We ran PBEsol on a neutral germanium-on-silicon antisite (GeSi) (site 1 of 13) in Ge1 Si13 (space group Cm) (42-atom simulation cell) and found that its mean outward shift of the defect site's first shell of neighbours is 0.038 Å and its largest shift of a host atom is 0.038 Å.
When bismuth on the sulfur site (BiS) (next to 1 Cd and 3 Zn) in Cd3 S3 Se2 Zn2 (space group Cm) (substitution level 1/9) is calculated with PBEsol (remark: doubtful: the moment doesn't fit the electron count, so bands are partly filled on this k-mesh), the net spin moment of the cell is 0.886 μB and the largest spin moment on one atom is 0.235 μB.
We ran LDA on Co2 Cr1 Si1 (space group Fm-3m) and found that its density of states within about 0.4 eV of the Fermi level is 0.829 states/eV per atom, its spin polarisation near the Fermi level is 47.45 % and its largest spin moment on one atom is 1.867 μB.
We ran HSE06@PBE on the (11-20) surface of CdMgS2 (space group P3m1) (6.1 Å film) and found that its ionization potential is 6.9 eV.